We ran optB86b-vdW on the (0001) face of rhombohedral Mo₄Ti (space group R3̄m) (film thickness 9.1 Å) and found that its density of states within about 0.2 eV of the Fermi level is 0.799 states/eV per atom.
We ran DFT (PBEsol) on tetragonal Pd₂La₂PAsO₂ (space group P4mm) and found that its volume is 18 Å³/atom.
We ran r2SCAN+D3(BJ)-ATM on Se substituting for S in Mg2CuGaS4 (space group I-42m) (1 in 16) (remark: doubtful: it includes the strain energy of another functional's geometry) and found that its substitution energy is 0.5 eV.
When Au substituting for Ag in cubic AgPtNb₆ (space group Pm3̄) (1/4 substitution) is calculated with r2SCAN meta-GGA, the lattice constant a is 5.195 Å, the mean distance from the doped site to its 12 nearest neighbours is 2.914 Å and the change in volume per atom is -0.023 %.
We ran PBEsol+U on the (100) face of tetragonal V₂HfCaO₈ (space group I4̄m2) (film thickness 10.5 Å) (remark: doubtful: it includes the strain energy of another functional's geometry) and found that its surface energy is 0.5 J/m2.
When a neutral missing Te atom (site 6 of 6) in triclinic ZnHgTe₂ (space group P1) (24-site supercell) is calculated with LC-ωPBE+SOC (remark: doubtful: the k-mesh, or the interpolation on it, may be too coarse), the calculated widest gap near the Fermi level is 5.015 eV and the calculated gap between filled and empty levels is 5.015 eV.
We ran r2SCAN meta-GGA on Cs substituting for Ba in BaSF (space group C2/m) (1 in 8) and found that its lattice constant a is 6.211 Å, its lattice constant b is 6.341 Å, its lattice constant c is 7.394 Å, its mean distance from the doped site to its 4 nearest neighbours is 2.974 Å and its change in volume per atom is 3.319 %.
When U2Fe2Sn (space group P4/mbm) is calculated with HISS, the calculated band gap is 0.0 eV.
We ran SevenNet-l3i5 (machine-learned potential) on a neutral Al-on-Mo antisite in WMo2Al (space group Fm-3m) (32-atom cell, from the pure elements) and found that its formation energy is 0.1 eV.
When Sc8Co6GaGe (space group I4/mmm) is calculated with r2SCAN meta-GGA (remark: doubtful: it includes the strain energy of another functional's geometry), the formation energy is -0.4 eV/atom.
We ran DFT (PBEsol) on rhombohedral AgW₆ (space group R3̄) and found that its bulk modulus is 290 GPa.
We ran PET-MAD-S 1.6 (machine-learned potential) on Cs4Pb4I7Cl5 (space group Pm) and found that its volume is 42 Å³/atom.
We ran HSE06 hybrid DFT on a neutral Te vacancy in Hf2BTe (space group R-3m) (28-atom cell, from the pure elements) (remark: doubtful: it includes the strain energy of another functional's geometry) and found that its formation energy is 2.7 eV.
We ran HSE06 hybrid DFT on the (110) face of tetragonal ZnSr₂Ba (space group P4/mmm) (film thickness 8.4 Å) and found that its work function is 2.5 eV.
We ran HISS on the (110) face of tetragonal PdTa₅ (space group P4/mmm) (film thickness 4.6 Å) (remark: doubtful: it includes the strain energy of another functional's geometry) and found that its surface energy is 2.7 J/m2.
When La substituting for Ba in rhombohedral barium silicide (BaSi₂) (space group R3̄m) (1/8 substitution) is calculated with HSE06 hybrid DFT (remark: doubtful), the density of states within about 0.4 eV of the Fermi level is 0.174 states/eV per atom.
We ran DFT (PBEsol) on the (112̄0) face of rhombohedral CoIr₂Ru₂ (space group R3m) (film thickness 9.3 Å) and found that its work function is 4.8 eV.
We ran r2SCAN meta-GGA on CuGaSn2O6 (space group R3) and found that its density of states within about 0.4 eV of the Fermi level is 0.601 states/eV per atom.
When Zr3HfTi2Pd6 (space group Cmmm) is calculated with r2SCAN meta-GGA, the bulk modulus is 150 GPa.
When Zn substituting for Rh in B2 RhAl (space group Pm-3m) (1 in 32) is calculated with r2SCAN+rVV10+SOC (remark: doubtful), the substitution energy is 2.7 eV.
When the (10-10) surface of Y3Pd2Sn3 (space group P-62m) (6.5 Å film) is calculated with DFT (PBEsol) (remark: doubtful), the density of states within about 0.2 eV of the Fermi level is 0.752 states/eV per atom.
When orthorhombic Sc₅Sb₄Bi (space group Immm) is calculated with rMS-RPBEl, the density of states within about 0.4 eV of the Fermi level is 0.195 states/eV per atom.
We ran r2SCAN meta-GGA on the (001) face of cubic InPtSr (space group P2₁3) (film thickness 7.0 Å) and found that its mean distance to the nearest neighbour is 2.728 Å, its distance between the film's outermost nuclei is 5.761 Å and its shortest distance between two atoms is 2.601 Å.
We ran HSEsol on the (100) face of orthorhombic Sn₂Pb₂MgSe₅ (space group Imm2) (film thickness 8.3 Å) (remark: doubtful: it includes the strain energy of another functional's geometry) and found that its surface energy is 0.4 J/m2.
We ran MS1 on a neutral missing Mg atom (12-fold site) in hexagonal Ga₄Mg₆Ba (space group P6̄m2) (pure-element reservoirs, 33-atom supercell) (remark: doubtful: it includes the strain energy of another functional's geometry) and found that its formation energy is 0.7 eV.
We ran HISS on La3RhIn4 (space group Im-3m) (remark: doubtful: it includes the strain energy of another functional's geometry) and found that its energy of mixing from RhIn and LaIn in the Pm-3m structure is 382.6 meV/atom.
When a neutral Pt interstitial in Sr4PtAg (space group P4/mmm) (24-atom cell) is calculated with r2SCAN+SOC, the density of states within about 0.4 eV of the Fermi level is 0.576 states/eV per atom.
When a neutral missing Mg atom in tetragonal Ir₅Mo₄Mg (space group P4/mmm) (pure-element reservoirs, 40-atom supercell) is calculated with DFT (PBEsol), the formation energy is 2.7 eV.
We ran HSEsol on the (100) surface of Ni3B (space group Cmcm) (6.8 Å film) and found that its density of states within about 0.2 eV of the Fermi level is 0.403 states/eV per atom.
When a neutral missing Au atom (5-fold site) in tetragonal Ga₄Au₃IrLa₂ (space group P4̄m2) (30-site supercell) is calculated with HISS, the density of states within about 0.4 eV of the Fermi level is 0.462 states/eV per atom.
We ran PET-MAD-S 1.6 (machine-learned potential) on the (11-20) surface of SrMg2Pt (space group R3m) (11.5 Å film) and found that its surface energy is 0.8 J/m2.
We ran HSE06 hybrid DFT on O substituting for N (next to 2 W and 3 Zr) in hexagonal WZrN₂ (space group P6̄m2) (1/16 substitution) and found that its density of states within about 0.4 eV of the Fermi level is 0.298 states/eV per atom.